Simulation summary

When a H interstitial defect paired with Hf-site Sc in HfZrO4 (HZO) (Pc, monoclinic) (polar o-phase, (001) planes stacked Hf/Zr/Hf/Zr, q = -2) is calculated with r²SCAN, the Bader charge of Zr (one atom 5.2 Å from the defect's centre) is 2.66 e.